Computed values

Within r2SCAN meta-GGA, an O vacancy with added NH near the interface of amorphous SiO2 on amorphous InGaZnO4 (2.2 Å into the amorphous InGaZnO4 from interface 1) (remark: one site in one model; the glass itself may hold the carrier; the passivant doesn't stay bonded at the defect; a nearby site is lower; a lower state of another sort isn't counted; includes a wider rearrangement of the stack; an unsure charge correction; the same calculation in HSE06 missed its lab check) is found to have a Fermi level above the amorphous InGaZnO4 VBM at which charge states +6 and +5 have equal formation energy of 0.45 eV.

Within r2SCAN meta-GGA, Zn on Hf's site near the interface of amorphous HfO2 on amorphous InGaZnO4 (1.3 Å into the amorphous HfO2 from interface 2, at a site bonded to 6 O) (remark: one site in one model; a metastable level in HSE06; the glass itself may hold the carrier; the same calculation in HSE06 missed its lab check) is found to have a Fermi level above the amorphous InGaZnO4 VBM at which charge states -1 and -2 have equal formation energy of 1.07 eV.

Within HISS, C replacing O, plus added H, near the interface of an amorphous Al2O3 layer on amorphous InGaZnO4 (0.1 Å into the a-InGaZnO4 from interface 2) (remark: one site in one model; a metastable level in HSE06; the glass itself may hold the carrier; its depth differs with its charge; the same calculation in HSE06 missed its lab check) is found to have a Fermi level above the amorphous InGaZnO4 VBM at which charge states 0 and -1 have equal formation energy of 3.02 eV.